Pb2CGe (R3m)
functional: MACE-MPA-0 (machine-learned potential)
formation energy from the elements: 0.9 eV/atom

Al3Ta3N8 (R-3m), P substituting for N (next to 3 Al and 1 Ta), 1 in 16
functional: SevenNet-l3i5 (machine-learned potential)
energy of substitution: 2.7 eV

Ru7Au (C2/m), close pair
functional: PET-OMat-S (machine-learned potential)
energy of the pair relative to the two isolated defects: -0.303 eV

hexagonal YH₃O₃
functional: PBEsol
mean high-frequency relative permittivity: 3.447
long-wavelength refractive index n_∞ averaged over polarisation directions: 1.857
birefringence (n_e − n_o): 0.072